Calculated properties

Re3SnS6Se2 (P3m1) by HSE06+D3(BJ) → electronic density of states near the Fermi level (within about 0.4 eV) 0.420 states/eV per atom
Ta2NbSnS8 (Pmm2), on the lattice of Ta2NbVS8 by r²SCAN+D3(BJ) → electronic density of states near the Fermi level (within about 0.4 eV) 0.464 states/eV per atom
lutetium tungsten oxide (LuWO4) (P2/c, No. 13), under an applied pressure of 15 GPa by AM05 → electronic density of states near the Fermi level (within about 0.4 eV) 0.457 states/eV per atom
Ta6CN5 (P-6m2, No. 187) by PBEsol → electronic density of states near the Fermi level (within about 0.4 eV) 0.272 states/eV per atom, Voigt–Reuss–Hill shear modulus 245.6 GPa, VRH-averaged elastic modulus E 597.7 GPa, C11 659.7 GPa, C12 203.9 GPa, C13 149.3 GPa